DFT (r2SCAN) predicts that the Sn 3d core level of SrCa<sub>2</sub>Sn<sub>9</sub> in P4/mmm, No. 123 (reference: white tin, in space group 141) has a Fermi-level-referenced binding energy (BE) of 484.88 eV, a core-level shift (CLS) of -0.02 eV, an initial-state core-level shift of -0.05 eV and a core-hole screening contribution to the binding energy shift of 0.03 eV. r2SCAN with spin–orbit coupling predicts that LaAgOS in P4/nmm, No. 129 has an intrinsic thermopower at 900 K of -426 μV/K. r2SCAN and r2SCAN+rVV10 gives W<sub>3</sub>MoS<sub>8</sub> in P-6m2, No. 187 a wavenumber of the highest-lying longitudinal polar phonon of 473 1/cm. DFT (r2SCAN) predicts that TiTa<sub>3</sub>C<sub>4</sub> in Pm-3m, No. 221 (remark: without LO-TO splitting) has a highest phonon wavenumber at q = 0 (without LO–TO splitting) of 630 1/cm. HSE06 with spin–orbit coupling gives electrons in SnPO<sub>3</sub>F in P2<sub>1</sub>/c, No. 14 a S at carrier concentration 1e+18 cm⁻³ and T = 300 K of -439 μV/K, a S at carrier concentration 1e+19 cm⁻³ and T = 300 K of -245 μV/K, a S at carrier concentration 1e+20 cm⁻³ and T = 300 K of -88 μV/K and a S at carrier concentration 1e+21 cm⁻³ and T = 300 K of -20 μV/K. DFT (r2SCAN) predicts that gamma′-TiCo<sub>3</sub> has a net spin moment of 0.71 μB per atom. DFT (r2SCAN) predicts that NdSb<sub>2</sub> in Cmce, No. 64 has a Drude plasma frequency in the a direction of 5.4 eV, a b-axis plasma energy of 4.0 eV and a c-axis plasma frequency of 0.95 eV. r2SCAN with spin–orbit coupling gives electrons in Ag<sub>2</sub>HgSiTe<sub>2</sub>Se<sub>2</sub> in C2, No. 5 (remark: The undoped crystal's own electrons and holes change the coefficient by 10 μV/K or more up to 10¹⁹ per cm³ at 900 K, and the second set's often at heavier doping and lower temperature too. Those values hang on the gap, and on giving electrons and holes the same relaxation time. r2SCAN usually makes a gap too narrow. HSE06 gives these bands a gap of 0.88 eV) a S at carrier concentration 1e+18 cm⁻³ and T = 600 K of -367 μV/K, a S at carrier concentration 1e+19 cm⁻³ and T = 600 K of -212 μV/K and a S at carrier concentration 1e+20 cm⁻³ and T = 600 K of -125 μV/K.